Simulation summary

When XeF$_2$/bixbyite-Y$_2$O$_3$(111) (clean surface) (adsorbed as the whole molecule, 0.52 per square nanometre) is calculated with RPBE-D3//r2SCAN+rVV10 (remark: not checked against measurements; at best metastable, as a reacted form is lower in r2SCAN+rVV10), the adsorption energy, defined as E(adsorbate/surface) − E(surface) − E(free adsorbate) is -0.31 eV.
When CH$_3$OH coadsorbed with acac on Ru(0001) (acac preadsorbed at 2.5 nm⁻²) (1.59 nm² cell, acac: acetylacetonate) is calculated with optB88-vdW//rev-vdW-DF2 (remark: the same calculation in rev-vdW-DF2 missed its lab check on clean surfaces), the energy of adsorption (negative = exothermic) is -0.89 eV.
We ran rev-vdW-DF2 on adsorbed H$_2$ on Ir(211) (cyclopentadienyl precoverage 2.2 nm⁻²) (slab cell with a surface area of 1.82 nm²) (remark: this method missed its lab check on clean surfaces; it may split as it lands) and found that its energy of adsorption (negative = exothermic) is -0.13 eV.
We ran RPBE//rev-vdW-DF2 on H$_2$ on NiSi$_2$(111) with Si termination and an Cl precoverage of 7.8 per nm² (slab cell with a surface area of 1.15 nm²) (remark: the same calculation in rev-vdW-DF2 missed its lab check on clean surfaces) and found that its energy of adsorption (negative = exothermic) is 0.00 eV and its adsorption energy difference from the bare surface (positive if weaker) is -0.01 eV.
We ran r2SCAN+rVV10//rev-vdW-DF2 on Al(N(CH3)2)3 adsorbed on Al-terminated θ-CuAl2(001) precovered with 2.2 hfac per nm² (1.83 nm² cell, hfac: hexafluoroacetylacetonate) (remark: the same calculation in rev-vdW-DF2 missed its lab check on clean surfaces; the surface itself rearranges; the layer rearranges into a higher form than its reference, and a lower one may exist; the layer has a lower arrangement that the search missed; the search may have missed a lower arrangement of the layer) and found that its energy of adsorption (negative = exothermic) is -1.77 eV.
When Ni(tmeda)Cl2 adsorbed on Ni/Si-terminated NiSi(111) precovered with 5.2 Cl per nm² (1.54 nm² cell, tmeda: tetramethylethylenediamine) is calculated with rev-vdW-DF2 (remark: this method missed its lab check on clean surfaces; the layer rearranges into a higher form than its reference, and a lower one may exist; the search may have missed a lower arrangement of the layer), the energy of adsorption (negative = exothermic) is -1.20 eV.
When Al(CH3CH(CH2)CH3)3 adsorbed on Al/Sc-terminated Al3Sc(111) precovered with 2.0 Me-amd per nm² (2.03 nm² cell, Me-amd: N,N'-dimethylacetamidinate) is calculated with RPBE//rev-vdW-DF2 (remark: the same calculation in rev-vdW-DF2 missed its lab check on clean surfaces), the energy of adsorption (negative = exothermic) is 1.31 eV and the adsorption energy difference from the bare surface (positive if weaker) is 0.94 eV.
We ran HSE06-D3//r2SCAN+rVV10 on Hf(NMe2)4 adsorbed on bare β-Si3N4(10-10) (coverage 0.76 per nm², intact) (remark: not checked against measurements; at best metastable, as a reacted form is lower in r2SCAN+rVV10; a bond of the surface opens) and found that its adsorption energy, defined as E(adsorbate/surface) − E(surface) − E(free adsorbate) is -5.24 eV.
When atomic N on α-cristobalite SiO$_2$(101) modified with 4.9 NH$_2$ nm⁻² (coverage of 0.61 × 10¹⁴ cm⁻²) is calculated with rev-vdW-DF2//r2SCAN+rVV10 (remark: not checked against measurements; the surface is metastable, as it has a lower form; at best metastable, as a reacted form is lower in r2SCAN+rVV10), the adsorption energy, defined as E(adsorbate/surface) − E(surface) − E(free adsorbate) is -0.64 eV and the E$_{ads}$ (vs. ½ N$_2$) is 4.52 eV.
When Pt(CH$_2$CHCH$_2$)$_2$ adsorbed on silicon-terminated PtSi(011) (lattice axes b < a < c) with a precoverage of 17.7 Pt per nm² (slab cell with a surface area of 1.58 nm²) is calculated with r2SCAN+rVV10//rev-vdW-DF2 (remark: the same calculation in rev-vdW-DF2 missed its lab check on clean surfaces; the surface itself rearranges), the energy of adsorption (negative = exothermic) is -3.65 eV.
When SiHMe3 adsorbed on aminated monoclinic HfO2(001), with 3.8 bridging NH2 and 3.8 bridging OH per nm² (adsorbed as the whole molecule, 0.95 per square nanometre) is calculated with r2SCAN+rVV10 (remark: not checked against measurements; the surface is metastable, as it has a lower form), the adsorption energy, defined as E(adsorbate/surface) − E(surface) − E(free adsorbate) is -0.60 eV.
We ran HSE06-D3//r2SCAN+rVV10 on acetic acid adsorbed on GaN(0001), with three F for every four top Ga atoms (adsorbed as the whole molecule, 0.95 per square nanometre) (remark: not checked against measurements; the slab has an unscreened polarization field; a bond of the surface opens) and found that its adsorption energy, defined as E(adsorbate/surface) − E(surface) − E(free adsorbate) is -2.27 eV.
We ran rev-vdW-DF2 on SiH$_3$N(CH$_3$)$_2$ adsorbed on Si-terminated MnP-type RhSi(011) (axes b < a < c) precovered with 10.1 F per nm² (slab cell with a surface area of 1.58 nm²) (remark: this method missed its lab check on clean surfaces; the surface itself rearranges; the layer rearranges into a lower form than its reference; it may split as it lands; the layer has a lower arrangement that the search missed; may include a further rebuilding of the surface) and found that its energy of adsorption (negative = exothermic) is -0.96 eV.
When clean alpha-phase Al$_2$O$_3$(1-102) substrate after CO adsorption (adsorbed as the whole molecule, 0.82 per square nanometre) is calculated with ωB97M-V//r2SCAN+rVV10, the adsorption energy, defined as E(adsorbate/surface) − E(surface) − E(free adsorbate) is -0.62 eV.
When SiH$_2$Cl$_2$ on pristine rutile-type GeO$_2$(110) (adsorbed as the whole molecule, 0.93 per square nanometre) is calculated with HSE06-D3//r2SCAN+rVV10 (remark: not checked against measurements; depends on the slab's thickness; at best metastable, as a reacted form is lower in r2SCAN+rVV10), the adsorption energy, defined as E(adsorbate/surface) − E(surface) − E(free adsorbate) is -0.90 eV.
We ran rev-vdW-DF2//r2SCAN+rVV10 on MoO$_2$Cl$_2$ on unpassivated GaP(110) (adsorbed as the whole molecule, 0.80 per square nanometre) (remark: the same calculation in r2SCAN+rVV10 missed its lab check) and found that its adsorption energy, defined as E(adsorbate/surface) − E(surface) − E(free adsorbate) is -1.43 eV.
We ran vdW-DF2 on MgCp2 adsorbed on bare cubic TaN(100), distorted (coverage 0.65 per nm², intact) (remark: the same calculation in r2SCAN+rVV10 missed its lab check; partly dissociated, with a bond stretched by over 18%; the thin slab distorts; the surface is metastable, as it has a lower form) and found that its adsorption energy, defined as E(adsorbate/surface) − E(surface) − E(free adsorbate) is -0.73 eV.
We ran rev-vdW-DF2//r2SCAN+rVV10 on CHF3 adsorbed on fluorinated anatase TiO2(101), with 5.2 terminal F and 5.2 bridging F per nm² (coverage 0.86 per nm², intact) (remark: not checked against measurements) and found that its adsorption energy, defined as E(adsorbate/surface) − E(surface) − E(free adsorbate) is -0.17 eV.
When SiH$_3$Cl* on Si-precovered Ni-terminated δ-Ni$_2$Si(100) (cell axes ordered b < a < c, 13.4 Si per nm²) (slab cell with a surface area of 1.05 nm²) is calculated with r2SCAN+rVV10//rev-vdW-DF2 (remark: the same calculation in rev-vdW-DF2 missed its lab check on clean surfaces), the energy of adsorption (negative = exothermic) is -0.39 eV.
We ran r2SCAN+rVV10//rev-vdW-DF2 on MoO2Br2 adsorbed on Si-terminated Mo5Si3(110) (remark: the same calculation in rev-vdW-DF2 missed its lab check) and found that its energy of adsorption (negative = exothermic) is -3.33 eV and its formation energy referenced to solid Mo and gas-phase HBr, H$_2$O and H$_2$ is -3.80 eV.
When HF adsorbed on Si-terminated IrSi(011) (axes b < a < c) precovered with 5.1 F per nm² (1.57 nm² cell) is calculated with RPBE//rev-vdW-DF2 (remark: the same calculation in rev-vdW-DF2 missed its lab check on clean surfaces), the energy of adsorption (negative = exothermic) is -0.03 eV and the adsorption energy difference from the bare surface (positive if weaker) is 0.09 eV.
When SiH3CH3 adsorbed on Si-terminated C54-TiSi2(111) precovered with 10.3 CH3 per nm² (1.36 nm² cell) is calculated with RPBE//rev-vdW-DF2 (remark: the same calculation in rev-vdW-DF2 missed its lab check on clean surfaces; the surface itself rearranges; the layer rearranges into a lower form than its reference; the layer has a lower arrangement that the search missed; may include a further rebuilding of the surface), the energy of adsorption (negative = exothermic) is 0.14 eV.
When H-precovered Mo(110) (11.4 H per nm²) with adsorbed Mo(CH$_2$CHCH$_2$)$_4$ (slab cell with a surface area of 1.75 nm²) is calculated with r2SCAN+rVV10//rev-vdW-DF2 (remark: the same calculation in rev-vdW-DF2 missed its lab check on clean surfaces), the energy of adsorption (negative = exothermic) is -2.05 eV and the adsorption energy difference from the bare surface (positive if weaker) is 0.89 eV.
When Ta(CH$_3$)$_3$Cl$_2$ on TaSi$_2$(10-12) with Si termination and an Cl precoverage of 7.9 per nm² (slab cell with a surface area of 1.53 nm²) is calculated with rev-vdW-DF2 (remark: this method missed its lab check on clean surfaces; the surface itself rearranges; the layer rearranges into a lower form than its reference; may include a further rebuilding of the surface), the energy of adsorption (negative = exothermic) is -0.42 eV.